r2SCAN predicts that S4 V3(010) surface [C2/m, no. 12] (t$_{film}$ = 6.4 Å) (remark: not the ground state) has an ionization potential of 5.1 eV.

HSE06 gives Gd1 O2(010) surface [C2/m, no. 12] (t$_{film}$ = 7.8 Å) an ionization potential of 5.1 eV.

r2SCAN predicts that substitutional Cr on the Mn site (CrMn) in a sheet of Ca1 Cl4 Mn1 (1-in-6 replacement) has an ionization potential of 5.8 eV.

PBEsol gives substitutional Sb on the P site (SbP) in a sheet of P1 Se4 Y1 (1-in-6 replacement) an ionization potential of 6.0 eV.

HSE06 gives Ag1 Al1 Mg2 Se4(100) surface [I$\bar{4}$2m, no. 121] (t$_{film}$ = 5.9 Å) an ionization potential of 6.4 eV.

r²SCAN+SOC predicts that Cu1 S2 Sr1(001) surface [Cmcm, no. 63] (t$_{film}$ = 9.0 Å) has an ionization potential of 4.9 eV.

optPBE-vdW predicts that Ba1 O6 V2(010) surface [P2$_1$/c, no. 14] (t$_{film}$ = 10.6 Å) has an ionization potential of 6.6 eV.

r2SCAN predicts that Al2 Ga3 N2 Sb3(010) surface [Cm, no. 8] (t$_{film}$ = 3.8 Å) has an ionization potential of 5.4 eV.

r²SCAN+rVV10 predicts that a nanosheet of Br6 Ge2 Pb1 [C2/m, no. 12] (2L) has an ionization potential of 6.8 eV.

HSE12s gives As1 H1 Rb2 Zn1(010) surface [P2$_1$/m, no. 11] (t$_{film}$ = 8.4 Å) an ionization potential of 2.6 eV.

HSE06 gives Sc2 Te3(11$\bar{2}$0) surface [R$\bar{3}$, no. 148] (t$_{film}$ = 10.6 Å) an ionization potential of 6.0 eV.

PBEsol gives a (001) thin film of Lu2 O5 Zr1 (thickness ≈ 11 Å, indices referred to the ordered cell, Sc substituted for the outermost Lu) an ionization potential of 5.2 eV.

PBEsol predicts that Bi2 Ca1 O4(001) surface [C2/m, no. 12] (t$_{film}$ = 18.3 Å) has an ionization potential of 5.6 eV.

r2SCAN gives Be1 Hg5 Te6(010) surface [Cm, no. 8] (t$_{film}$ = 20.2 Å) an ionization potential of 5.1 eV.

PBEsol predicts that the (010) surface of In2MnZr2S6 [C2/m] (10.9 Å film) (remark: not the ground state) has an ionization potential of 5.0 eV.

sX-LDA gives Ag2 Ba1 Hf1 Se4(001) surface [I222, no. 23] (t$_{film}$ = 12.8 Å) an ionization potential of 5.8 eV.